{"formula": "kyanite (Al₂SiO₅)", "case": "neutral missing oxygen atom (VO) (site 9 of 10), 32-atom cell, from the pure elements", "xc": "DFT-r2SCAN", "remark": "doubtful", "defect formation enthalpy ΔH_f [eV]": 6.66}
{"formula": "Ta₂NbC₃", "sg": "P3̄m1", "case": "neutral nitrogen interstitial (Nᵢ), 24-atom cell, from the pure elements", "xc": "DFT-r2SCAN", "defect formation enthalpy ΔH_f [eV]": 4.01}